amorphous InGaZnO4 of low density (5.53 g/cm³), O atom (bonded to 3 In and 1 Ga at 1.93 to 2.43 Å), defect-free, quenched sample 4; LAK on r2SCAN geometries (remark: such values missed their lab check; a learned potential made the glass); NQCC C_Q for ¹⁷O 2.57 MHz